| compound | space group | system | method | remark | ω_max(Γ) [cm^-1] |
|---|---|---|---|---|---|
| Ga₄TeSeS₂ | P3m1, no. 156 | - | PBE+D3(BJ) | without LO-TO splitting | 328 |
| B₄NP₃ | Pmm2, no. 25 | - | PET-MAD-S 1.6+D3(BJ) (machine-learned potential) | without LO-TO splitting | 931 |
| InB₃N₄ | P4̄3m, no. 215 | - | LDA | without LO-TO splitting | 1013 |
| HInO₂ | Pmn2₁, no. 31 | -3.6% biaxial strain in the (001) plane, other dimensions held | PBE | without LO-TO splitting | 1817 |